| formula | symmetry | case | theory | remark | result |
|---|---|---|---|---|---|
| cadmium germanium nitride(110) | I-42d | 3.5 Å film | vdW-DF-C09 | - | IP 5.31 eV |
| AuCa₂Pt | P4/mmm | Pd-on-Au substitution, 1 in 8 | r2SCAN | - | unit-cell parameter a 3.525 angstrom; unit cell dimension c 7.085 angstrom; average bond length at the dopant site (8 nearest neighbors) 3.090 angstrom; relative change in volume per atom -0.506 % |
| HfS2 | R-3m | sheet, 3 layers | MGGAC | - | electron band mass 0.48 m_e |
| BiCsMg | P4/nmm | - | r2SCAN | - | C13 9.92 GPa; C33 23.47 GPa; C44 6.56 GPa; ν (Hill average) 0.241; longitudinal wave velocity of the polycrystalline aggregate 2.470 km s⁻¹; polycrystalline transverse sound velocity 1.442 km s⁻¹ |
| FeGeHf(100) | I4/mmm | 5.6 Å film | mBEEF | doubtful | work function Φ 4.41 eV |
| Co₅Mo | P-62m | - | EAM (force field) | without LO-TO splitting | top zone-centre optical mode 304 1/cm |
| lithium hexafluorotitanate | P-31m | neutral Li vacancy, 27-atom cell | r2SCAN | - | average outward displacement of the defect's nearest neighbors 0.067 angstrom; maximum change in position of a host atom 0.127 angstrom |
| Ba₃NiO₉Sb₂ | P-3m1 | neutral Cu interstitial defect, 30-atom cell, from the pure elements | HSE06 | doubtful: it includes the strain energy of another functional's geometry | formation energy E_f 3.66 eV |
| In5AlPSb5 | P1 | Ga substituting for In (site 2 of 5), 1 in 20 | OFR2 | doubtful: it includes the strain energy of another functional's geometry | ΔE_sub 0.21 eV |
| Co₃GaY₄ | Pmm2 | - | HSE06 | - | calculated bandgap 0.00 eV |
| La₂PdRh₂(100) | P4/mbm | 3.7 Å film | r2SCAN+SOC | - | work function Φ 2.76 eV |
| Ag₃Ge₄PdPt₈ | Cm | - | r2SCAN+D3(BJ) | - | D(E) averaged from about 0.4 eV below to about 0.4 eV above EF 0.341 states/eV per atom; mixing energy relative to Pt₂PdGe and Pt₂AgGe in the C2/m structure 2.809 meV atom⁻¹ |
| Al₂ScSi₂(10-11) | P-3m1 | 9.3 Å film | rev-vdW-DF2 | - | D(E) averaged from about 0.2 eV below to about 0.2 eV above EF 0.382 states/eV per atom |
| In₅NiY₃(10-10) | P-62m | 6.4 Å film | r2SCAN | - | surface energy γ 1.05 J/m^2 |
| C₃Nb₄TaV | P3m1 | O-on-C substitution (next to 3 Nb and 3 V), 1 in 12 | r2SCAN+rVV10 | - | ΔE_sub -2.39 eV |
| silver thioarsenate(100) | I-42m | 14.1 Å film | optPBE-vdW | - | IP 6.07 eV |
| NbSi | P2₁3 | - | PBEsol | - | D(E) averaged from about 0.2 eV below to about 0.2 eV above EF 0.527 states/eV per atom |
| CdZn3Se2Te2 | Pmm2 | Cl substituting for Se (next to 4 Zn), 1 in 8 | r2SCAN | - | unit-cell parameter a 4.261 angstrom; lattice parameter b 4.287 angstrom; unit cell dimension c 12.02 angstrom; average bond length at the dopant site (4 nearest neighbors) 2.673 angstrom; relative change in volume per atom 1.451 % |
| 2H-copper aluminum oxide | - | P-on-Al substitution, 1 in 8 | r2SCAN | - | ΔE_sub 7.63 eV |
| Mg2Zn4SeTe5 | P3m1 | neutral Zn-on-Te antisite (site 5 of 5), 36-atom cell, from the pure elements | MACE-MPA-0 (machine-learned potential) | - | formation energy E_f 2.84 eV |
| CNNbTa | P6₃mc | neutral Nb antisite on the Ta site, 32-atom cell | HSE06 | - | D(E) averaged from about 0.4 eV below to about 0.4 eV above EF 0.256 states/eV per atom |
| V6PtIn | Pm-3 | - | HSE06 | - | D(E) averaged from about 0.4 eV below to about 0.4 eV above EF 0.728 states/eV per atom |
| corundum-type Ti2O3 | R-3c | - | LDA | doubtful: the average over energy may be far from the value at the Fermi level itself, and can even change the other way | D(E) averaged from about 0.4 eV below to about 0.4 eV above EF 0.561 states/eV per atom |
| AuCaLaZn(110) | F-43m | 10.3 Å film | HISS+SOC | - | D(E) averaged from about 0.2 eV below to about 0.2 eV above EF 0.645 states/eV per atom |